## Pt7Al in Fm-3m, cubic, Hg-on-Al substitution, 1 in 4
r2SCAN+SOC results
substitution energy E_sub: 2.32 eV

## Ti4Co7Ge6 in Im-3m, cubic, As-on-Ge substitution, 1 in 12
vdW-DF2 results
remark: doubtful: it includes the strain energy of another functional's geometry
substitution energy E_sub: 0.07 eV

## Ta5CN4 in P-6m2, P substituting for N (site 2 of 2), 1 in 16
DFT-PBEsol results
substitution energy E_sub: 2.99 eV

## CoAg2Al2 in I4mm, tetragonal, In-on-Al substitution (12-fold site), 1 in 10
TM results
remark: doubtful: it includes the strain energy of another functional's geometry
substitution energy E_sub: 0.27 eV

## Ta3W in P4/mmm, tetragonal, Hf-on-W substitution, 1 in 8
r2SCAN+SOC results
substitution energy E_sub: 0.52 eV

## ZrTaCoSi2 in I-4m2, Pt substituting for Co, 1 in 5
MACE-MPA-0 (machine-learned potential) results
substitution energy E_sub: -0.69 eV

## W2SnS4Se2 in P1, triclinic, Te-on-S substitution (site 4 of 4), 1 in 16
PET-OMat-S (machine-learned potential) results
remark: doubtful: it includes the strain energy of another functional's geometry
substitution energy E_sub: 0.65 eV

## CaMgSc4O8 in R3m, rhombohedral, Ti-on-Sc substitution (4-fold site), 1 in 16
SevenNet-0 (machine-learned potential) results
substitution energy E_sub: 1.24 eV

## IrNiCu2Al4 in Cmm2, orthorhombic, Ag-on-Ir substitution, 1 in 4
SevenNet-l3i5 (machine-learned potential) results
substitution energy E_sub: 2.48 eV

## MgCdHg2Te4 in R3m, rhombohedral, Zn-on-Cd substitution, 1 in 4
DFT-PBEsol results
substitution energy E_sub: 0.06 eV

## Chevrel-phase Mo6SnSe8, Sb-on-Sn substitution, 1 in 4
DFT (LDA) results
remark: doubtful: it includes the strain energy of another functional's geometry
substitution energy E_sub: 0.61 eV

## In3Ga4P6As in Imm2, orthorhombic, Si-on-P substitution (site 3 of 6), 1 in 12
TM results
remark: doubtful: it includes the strain energy of another functional's geometry
substitution energy E_sub: 1.68 eV

## Ca2CdBi2 in Cmc2_1, orthorhombic, Zn-on-Cd substitution, 1 in 6
r2SCAN+SOC results
remark: doubtful: it includes the strain energy of another functional's geometry
substitution energy E_sub: 0.15 eV

## ZrCu2Ga in Fm-3m, cubic, Al-on-Ga substitution, 1 in 8
DFT (LDA) results
remark: doubtful: it includes the strain energy of another functional's geometry
substitution energy E_sub: -0.21 eV

## Th2S3-type Ti2O3 in Pnma, orthorhombic, Hf-on-Ti substitution (site 2 of 2), 1 in 16
DFT-HSE06 results
remark: doubtful: it includes the strain energy of another functional's geometry
substitution energy E_sub: -0.20 eV

## Mg3Sc12Zr in P4/mmm, tetragonal, Hf-on-Sc substitution (site 2 of 5), 1 in 24
DFT-HSE06 results
remark: doubtful: it includes the strain energy of another functional's geometry
substitution energy E_sub: 0.03 eV

## Ta5In in C2/m, monoclinic, vanadium-on-Ta substitution (site 1 of 3), 1 in 20
DFT-HSE06 results
substitution energy E_sub: -0.03 eV

## ZnP2O4H4 in Pmma, orthorhombic, F-on-O substitution (2-fold site), 1 in 16
r2SCAN+rVV10 results
substitution energy E_sub: 2.32 eV

## InAl3N4 in Cmmm, orthorhombic, Sc-on-In substitution, 1 in 4
MACE-MPA-0 (machine-learned potential) results
substitution energy E_sub: -4.98 eV

## Y5Al3C4 in P4/mbm, tetragonal, Si-on-C substitution (next to 1 Al), 1 in 16
r2SCAN+SOC results
remark: doubtful: it includes the strain energy of another functional's geometry
substitution energy E_sub: 2.00 eV

## Ta4NbV3C8 in Pmm2, P substituting for C (site 4 of 6), 1 in 16
SevenNet-l3i5 (machine-learned potential) results
substitution energy E_sub: 0.77 eV

## Sc3In2Al3N8 in P2/m, monoclinic, Sn-on-Al substitution (site 1 of 2), 1 in 6
DFT-HSE06 results
remark: doubtful: it includes the strain energy of another functional's geometry
substitution energy E_sub: 4.91 eV

## Cs2RbInI4 in P2/m, monoclinic, Hg-on-In substitution, 1 in 4
mBEEF results
remark: doubtful: it includes the strain energy of another functional's geometry
substitution energy E_sub: 1.36 eV

## TiV2Si6 in C222, Fe substituting for V, 1 in 8
DFT-r2SCAN results
substitution energy E_sub: 1.71 eV